Calculations on C9H6AuClN3PS3 [P-1, no. 2] with HSE06+D3 yield a calculated band-gap energy of 4.22 eV.

With rev-vdW-DF2, we obtain for TaPt2Ni [I4/mmm] an average DOS within approximately ±0.2 eV of the Fermi level of 0.426 states/eV per atom, an average Fermi velocity of 4.780 10⁵ m/s and an energy per atom referenced to the Pmmn structure of 13.65 meV per atom.